Calculated properties

InAsO₃ (Pnma) was studied in r2SCAN, where its shear elastic modulus equals 61 GPa and its elastic modulus equals 157 GPa. Within r2SCAN, the Hf₂TaW₃ (01-12) surface (R-3m) is found to have a surface energy γ of 3.1 J/m^2.